Computed values

tetragonal Au<sub>4</sub>Ag<sub>4</sub>Sn (space group I4/mmm, tetragonal), neutral vacancy on the silver sublattice (V<sub>Ag</sub>), pure-element reservoirs, 27-atom supercell by WC (remark: doubtful: it includes the strain energy of another functional's geometry) -> ΔE<sub>f</sub> 1.14 eV
tetragonal ordered Mg<sub>1.5</sub>Zn<sub>0.5</sub>Au (space group P4/mmm, tetragonal), neutral vacancy on the gold sublattice (V<sub>Au</sub>), pure-element reservoirs, 24-atom supercell by r2SCAN meta-GGA -> ΔE<sub>f</sub> 1.32 eV
orthorhombic TiFeSi (space group Pnma, orthorhombic), neutral vacancy on the silicon sublattice (V<sub>Si</sub>), pure-element reservoirs, 24-atom supercell by r2SCAN+rVV10 -> ΔE<sub>f</sub> 4.82 eV
orthorhombic Mg<sub>2</sub>PbSnSe<sub>4</sub> (space group Pmm2, orthorhombic), neutral tin-on-magnesium antisite defect (Sn<sub>Mg</sub>) (site 1 of 2), pure-element reservoirs, 32-atom supercell by DFT (PBEsol) -> ΔE<sub>f</sub> 1.61 eV
monoclinic MgCd<sub>2</sub>Zn<sub>4</sub>O<sub>7</sub> (space group Cm, monoclinic), neutral vacancy on the cadmium sublattice (V<sub>Cd</sub>) (site 2 of 2), pure-element reservoirs, 42-atom supercell by HSE06 hybrid DFT (remark: doubtful: it includes the strain energy of another functional's geometry) -> ΔE<sub>f</sub> 4.94 eV
SrPd2InSi (space group P4/nmm), neutral Pd interstitial, 30-atom cell, from the pure elements by r2SCAN meta-GGA -> ΔE<sub>f</sub> 0.78 eV
Ta5Nb3C2N2 (space group P3m1), neutral N vacancy (next to 6 Ta), 48-atom cell, from the pure elements by PET-OMat-S (machine-learned potential) -> ΔE<sub>f</sub> 2.58 eV
orthorhombic Ba<sub>6</sub>Au<sub>2</sub>Al (space group Fmmm, orthorhombic), neutral interstitial gold (Au<sub>i</sub>), pure-element reservoirs, 27-atom supercell by PET-MAD-S 1.6 (machine-learned potential) -> ΔE<sub>f</sub> -1.01 eV
rhombohedral ordered PbS<sub>0.75</sub>Se<sub>0.25</sub> (space group R-3m, rhombohedral), neutral vacancy on the lead sublattice (V<sub>Pb</sub>) (next to 6 S), pure-element reservoirs, 32-atom supercell by r2SCAN meta-GGA -> ΔE<sub>f</sub> 2.56 eV
tetragonal Nb<sub>2</sub>Rh<sub>9</sub>Zn (space group P4/mmm, tetragonal), neutral zinc-on-niobium antisite defect (Zn<sub>Nb</sub>), pure-element reservoirs, 48-atom supercell by r2SCAN meta-GGA -> ΔE<sub>f</sub> 1.85 eV
ScPdCuSn (space group F-43m), neutral Pd-on-Cu antisite, 32-atom cell, from the pure elements by HSE06 hybrid DFT (remark: doubtful: it includes the strain energy of another functional's geometry) -> ΔE<sub>f</sub> -1.10 eV
orthorhombic BaNi<sub>2</sub>Ga<sub>2</sub> (space group Cmcm, orthorhombic), neutral vacancy on the barium sublattice (V<sub>Ba</sub>), pure-element reservoirs, 30-atom supercell by DFT (PBEsol) -> ΔE<sub>f</sub> 3.06 eV
monoclinic ordered Mg<sub>0.5</sub>Cd<sub>0.5</sub>Se<sub>0.75</sub>Te<sub>0.25</sub> (space group Cm, monoclinic), neutral vacancy on the selenium sublattice (V<sub>Se</sub>) (next to 1 Cd and 3 Mg), pure-element reservoirs, 32-atom supercell by DFT-LDA (remark: doubtful: it includes the strain energy of another functional's geometry) -> ΔE<sub>f</sub> 3.87 eV
rhombohedral ordered Mg<sub>0.4</sub>Cd<sub>0.6</sub>S (space group R3m, rhombohedral), neutral vacancy on the sulfur sublattice (V<sub>S</sub>) (site 4 of 5), pure-element reservoirs, 30-atom supercell by HSE06 hybrid DFT (remark: doubtful: it includes the strain energy of another functional's geometry) -> ΔE<sub>f</sub> 3.29 eV
monoclinic AgHS (space group C2/m, monoclinic), neutral interstitial oxygen atom (O<sub>i</sub>), pure-element reservoirs, 24-atom supercell by SCAN (remark: doubtful: it includes the strain energy of another functional's geometry) -> ΔE<sub>f</sub> -0.77 eV
triclinic ordered CdS<sub>0.5</sub>Se<sub>0.125</sub>Te<sub>0.375</sub> (space group P1, triclinic), neutral selenium-on-sulfur antisite defect (Se<sub>S</sub>) (site 3 of 4), pure-element reservoirs, 32-atom supercell by PET-OMat-S+D3(BJ) (machine-learned potential) -> ΔE<sub>f</sub> 0.19 eV
tetragonal ordered Sn<sub>0.6</sub>Ge<sub>0.4</sub> (space group I-4m2, tetragonal), neutral interstitial tin (Sn<sub>i</sub>), 30-atom supercell, Sn-rich conditions by DFT (PBEsol) -> ΔE<sub>f</sub> 1.89 eV
hexagonal Cr<sub>3</sub>GaC<sub>2</sub> (space group P6<sub>3</sub>/mmc, hexagonal), neutral vacancy on the chromium sublattice (V<sub>Cr</sub>) (6-fold site), pure-element reservoirs, 48-atom supercell by BEEF-vdW (remark: doubtful: it includes the strain energy of another functional's geometry) -> ΔE<sub>f</sub> 2.59 eV
rhombohedral Na<sub>2</sub>CdSnBr<sub>6</sub> (space group R3, rhombohedral), neutral vacancy on the bromine sublattice (V<sub>Br</sub>) (site 2 of 2), pure-element reservoirs, 30-atom supercell by SevenNet-l3i5+D3(BJ) (machine-learned potential) -> ΔE<sub>f</sub> 2.09 eV
hexagonal CaHfCu<sub>4</sub>Al<sub>2</sub> (space group P-6m2, hexagonal), neutral calcium-on-hafnium antisite defect (Ca<sub>Hf</sub>), pure-element reservoirs, 32-atom supercell by GAM (remark: doubtful: it includes the strain energy of another functional's geometry) -> ΔE<sub>f</sub> 1.86 eV
tetragonal Ca<sub>2</sub>Cu<sub>4</sub>ZnGa<sub>3</sub> (space group P-4m2, tetragonal), neutral vacancy on the copper sublattice (V<sub>Cu</sub>) (site 3 of 3), pure-element reservoirs, 30-atom supercell by HSE06 hybrid DFT (remark: doubtful: it includes the strain energy of another functional's geometry) -> ΔE<sub>f</sub> 0.48 eV
monoclinic CsCr<sub>5</sub>Se<sub>8</sub> (space group C2/m, monoclinic), neutral vacancy on the chromium sublattice (V<sub>Cr</sub>) (site 3 of 3), pure-element reservoirs, 28-atom supercell by r2SCAN meta-GGA -> ΔE<sub>f</sub> 3.42 eV
cubic YSc<sub>7</sub>N<sub>8</sub> (space group Fm-3m, cubic), neutral vacancy on the scandium sublattice (V<sub>Sc</sub>) (site 2 of 2), pure-element reservoirs, 32-atom supercell by optB86b-vdW (remark: doubtful: it includes the strain energy of another functional's geometry) -> ΔE<sub>f</sub> 9.97 eV
orthorhombic Cd<sub>2</sub>BiAsO<sub>6</sub> (space group Cmc2<sub>1</sub>, orthorhombic), neutral interstitial hydrogen atom (H<sub>i</sub>), pure-element reservoirs, 40-atom supercell by DFT-LDA (remark: doubtful: it includes the strain energy of another functional's geometry) -> ΔE<sub>f</sub> 0.36 eV
orthorhombic Co<sub>2</sub>NiCuAl<sub>4</sub> (space group Amm2, orthorhombic), neutral vacancy on the copper sublattice (V<sub>Cu</sub>), pure-element reservoirs, 32-atom supercell by TM (remark: doubtful: it includes the strain energy of another functional's geometry) -> ΔE<sub>f</sub> 0.38 eV
trigonal Ti<sub>5</sub>NbC<sub>2</sub>N<sub>4</sub> (space group P3m1, trigonal), neutral vacancy on the titanium sublattice (V<sub>Ti</sub>) (site 5 of 5), pure-element reservoirs, 48-atom supercell by r2SCAN meta-GGA -> ΔE<sub>f</sub> 5.92 eV
tetragonal TaSi<sub>2</sub>C<sub>3</sub> (space group I-4m2, tetragonal), neutral interstitial hydrogen atom (H<sub>i</sub>), pure-element reservoirs, 30-atom supercell by MS-PBEl (remark: doubtful: it includes the strain energy of another functional's geometry) -> ΔE<sub>f</sub> 0.45 eV
hexagonal ordered Sc<sub>1.5</sub>Al<sub>0.5</sub>N (space group P6<sub>3</sub>/mmc, hexagonal), neutral vacancy on the aluminum sublattice (V<sub>Al</sub>), pure-element reservoirs, 48-atom supercell by r2SCAN meta-GGA -> ΔE<sub>f</sub> 2.20 eV
orthorhombic La<sub>5</sub>Ir<sub>2</sub>Sn (space group Fmmm, orthorhombic), neutral vacancy on the lanthanum sublattice (V<sub>La</sub>) (3-fold site), pure-element reservoirs, 32-atom supercell by r2SCAN+SOC (remark: doubtful: it includes the strain energy of another functional's geometry) -> ΔE<sub>f</sub> 1.64 eV
hexagonal HfPdNiAl (space group P-6m2, hexagonal), neutral nickel-on-palladium antisite defect (Ni<sub>Pd</sub>), pure-element reservoirs, 32-atom supercell by DFT-LDA (remark: doubtful: it includes the strain energy of another functional's geometry) -> ΔE<sub>f</sub> 0.55 eV
hexagonal La<sub>2</sub>RhSi<sub>3</sub> (space group P6/mmm, hexagonal), neutral silicon-on-rhodium antisite defect (Si<sub>Rh</sub>), pure-element reservoirs, 24-atom supercell by r2SCAN+SOC -> ΔE<sub>f</sub> 1.55 eV
orthorhombic Cd<sub>2</sub>SnO<sub>4</sub>, neutral vacancy on the tin sublattice (V<sub>Sn</sub>), pure-element reservoirs, 28-atom supercell by optB88-vdW (remark: doubtful: it includes the strain energy of another functional's geometry) -> ΔE<sub>f</sub> 10.54 eV